Computed values

compound; symmetry; method; magnetization M [μB/atom]
CoAg₃; Pmm2; DFT (PBEsol); 0.4